DFT results

β-Si3N4 (0001) facet functionalized with NH2 at 6.0/nm² and NH at 6.0/nm², N atom (in Cl3H3N2W; bonded to 2 H and N; accepting an H bond from N, donating an H bond to Cl) of the adsorbed product of the step N-WCl4* + N2H4 → N-WCl3(NHNH2)* + HCl (earlier: WCl5 binds at N-H and loses Cl as HCl), coverage 0.67 × 10¹⁴ cm⁻² by HSE06 ΔSCF on r2SCAN+rVV10 geometries (remark: its lab check passed, but had no case like this; the product may have lower forms) -> BE(N 1s) relative to E_vac of the surface prior to adsorption (single-line experimental calibration) 403.34 eV, N 1s binding energy shift relative to the substrate peak 2.90 eV
a-SiO2 functionalized with OH at 4.1 groups/nm², N atom (in a molecule with no bond to the surface; bonded to 2 H and C; accepting an H bond from O, donating an H bond to O) of intact adsorbed MeNH2, coverage 0.69 × 10¹⁴ cm⁻² by r2SCAN ΔSCF on r2SCAN+rVV10 geometries (remark: its lab check passed, but had no case like this; one small patch, and a learned potential made the glass; the surface is metastable, as it has a lower form) -> BE(N 1s) relative to E_vac of the surface prior to adsorption (single-line experimental calibration) 405.46 eV
bare, unpassivated (100) TiN, N atom (in C4H13N2Si; bonded to 2 C and Si, and to Ti of the surface) of the adsorbed product of the step SiH(NMe2)3 → SiH(NMe2)2* + NMe2*, coverage 0.86 × 10¹⁴ cm⁻² by r2SCAN ΔSCF on r2SCAN+rVV10 geometries (remark: its lab check passed, but had no case like this; the program warned about the relaxation's electronic state; the product may have lower forms; the hole is probably overscreened in this small cell) -> N 1s binding energy (referenced to the Fermi level, calibrated to one measured line) 399.34 eV, N 1s binding energy shift relative to the substrate peak 2.12 eV, final-state (screening) contribution to the N 1s binding energy shift from the substrate line 1.45 eV
NH2/H-terminated AlN(10-10) (one NH2 on each top-layer Al, one H on each top-layer N), surface N atom (bonded to 2 H and Al, and to Si of the adsorbate; donating an H bond to N; 0.2 Å above the adsorbate-free surface's top heavy atom; one of 2 alike) beside intact adsorbed SiH2Cl2, coverage 1.08 × 10¹⁴ cm⁻² by PBEsol ΔSCF on r2SCAN+rVV10 geometries (remark: its lab check passed, but had no case like this; partly dissociated, with a bond stretched by over 18%) -> BE(N 1s) relative to E_vac of the surface prior to adsorption (single-line experimental calibration) 402.94 eV, N 1s binding energy shift relative to the substrate peak 2.00 eV
aminated m-HfO2(001) with 3.8 bridging NH2/nm² and 3.8 bridging OH/nm², surface N atom (bonded to 2 H and Hf, and to O of the adsorbate; donating an H bond to O; 0.8 Å above the adsorbate-free surface's top heavy atom) beside intact adsorbed O3, coverage 0.95 × 10¹⁴ cm⁻² by PBEsol ΔSCF on r2SCAN+rVV10 geometries (remark: its lab check passed, but had no case like this; the surface is metastable, as it has a lower form; at best metastable, as a reacted form is lower; a bond of the surface opens) -> BE(N 1s) relative to E_vac of the surface prior to adsorption (single-line experimental calibration) 405.30 eV
hydroxylated monoclinic ZrO2(-111) surface (4.5 bridging OH/nm²), N atom (bonded to 2 C and Hf, and to Zr of the surface; one of 2 alike) of intact adsorbed Hf(NEtMe)4, coverage 0.75 × 10¹⁴ cm⁻² by r2SCAN ΔSCF on r2SCAN+rVV10 geometries (remark: its lab check passed, but had no case like this; at best metastable, as a reacted form is lower; a bond of the surface opens) -> BE(N 1s) relative to E_vac of the surface prior to adsorption (single-line experimental calibration) 402.15 eV
F–Si(100)(2×1) with one Si–F bond per dimer atom, N atom (in C6H16NSi; bonded to 2 C and Si) of reacted SiH3(NiPr2) (split into C6H16FNSi (with F from the slab, with no bond to the surface) and H (on Si)), coverage 0.85 × 10¹⁴ cm⁻² by PBEsol ΔSCF on r2SCAN+rVV10 geometries (remark: its lab check passed, but had no case like this; other products may be lower) -> BE(N 1s) relative to E_vac of the surface prior to adsorption (single-line experimental calibration) 403.90 eV
Ge(100)-2×1 surface saturated with H–Ge–Ge–OH dimers, all oriented the same way within a row, N atom (in C4H13N2Si; bonded to 2 C and Si) of the adsorbed product of the step O-H* + SiH(NMe2)3 → O-SiH(NMe2)2* + HNMe2, coverage 0.78 × 10¹⁴ cm⁻² by PBEsol ΔSCF on r2SCAN+rVV10 geometries (remark: its lab check passed, but had no case like this; the product may have lower forms) -> BE(N 1s) relative to E_vac of the surface prior to adsorption (single-line experimental calibration) 403.13 eV
hydroxylated anatase TiO2 (001) facet with 4.7 singly coordinated OH groups per nm², N atom (in C8H24N4Ta; bonded to 2 C and Ta; one of 4 alike) of the adsorbed product of the step O-H* + Ta(NMe2)5 → O-Ta(NMe2)4* + HNMe2, coverage 0.78 × 10¹⁴ cm⁻² by r2SCAN ΔSCF on r2SCAN+rVV10 geometries (remark: its lab check passed, but had no case like this; the real surface's full reconstruction is left out; the product may have lower forms) -> BE(N 1s) relative to E_vac of the surface prior to adsorption (single-line experimental calibration) 403.66 eV
bare Cu(111) surface, N atom (bonded to 2 C and Ge; N-C 1.44 to 1.45 Å, N-Ge 1.82 Å; one of 2 alike) of intact adsorbed Ge(NMe2)4, coverage 1.14 × 10¹⁴ cm⁻² by r2SCAN ΔSCF on r2SCAN+rVV10 geometries (remark: its lab check passed, but had no case like this; the hole is probably overscreened in this small cell) -> N 1s binding energy (referenced to the Fermi level, calibrated to one measured line) 399.40 eV
monoclinic ZrO2(010) sandwiched between TiN(001) electrodes with an excess of 5.5 O atoms/nm², N atom (bonded to 6 Ti at 2.04 to 2.26 Å; 2.0 Å from the defect's centre; 4.3 Å into the electrode from the electrode's other outer plane) at interstitial H (3.3 Å into the electrode from the electrode's outer plane) in a stack by r2SCAN ΔSCF (remark: atoms' shifts narrowly missed their lab check; one small model of the interface; a lower structure may be missing) -> N 1s BE (vs. E_F, calibrated to one measured line) 397.03 eV, N 1s core-level shift (CLS) referenced to the mean binding energy within the electrode in the absence of the defect -0.15 eV
Ru(0001), with a full layer of H in fcc hollows, N atom (in a molecule with no bond to the surface; bonded to 2 N) of intact adsorbed benzotriazole, coverage 0.99 per nm² by r2SCAN ΔSCF on r2SCAN+rVV10 geometries (remark: its lab check passed, but had no case like this; a charge-transfer final state, so the main line may lie higher) -> N 1s binding energy (referenced to the Fermi level, calibrated to one measured line) 399.62 eV
NiSi(010) (clean surface, Pnma indexing, b = shortest axis), N atom (in C8H24N4Ta; bonded to 2 C and Ta; one of 2 alike) of reacted Ta(NMe2)5 (split into C8H24N4Ta (on Ni and Si) and C2H6N (on Ni and Si)), coverage 0.44 × 10¹⁴ cm⁻² by RPBE ΔSCF on r2SCAN+rVV10 geometries (remark: its lab check passed, but had no case like this; the thin slab distorts; the surface is metastable, as it has a lower form; other products may be lower; a charge-transfer final state, so the main line may lie higher) -> N 1s binding energy (referenced to the Fermi level, calibrated to one measured line) 398.53 eV
bare, unpassivated (10-10) GaN, N atom (in C2H6N; bonded to 2 C, and to Ga of the surface) of reacted SiH(NMe2)3 (split into C4H13N2Si (on Ga and N) and C2H6N (on Ga)), coverage 1.01 × 10¹⁴ cm⁻² by HSE06 ΔSCF on r2SCAN+rVV10 geometries (remark: its lab check passed, but had no case like this; other products may be lower) -> BE(N 1s) relative to E_vac of the surface prior to adsorption (single-line experimental calibration) 402.59 eV, N 1s binding energy shift relative to the substrate peak 0.80 eV